First-principles data

compound & space group & functional & absorptive part of the interband relative permittivity at 3 eV & absorptive part of the interband relative permittivity at 5 eV \\
\hline
titanium telluride (Ti2Te) & I4/mmm & r2SCAN & 19 & 7.3 \\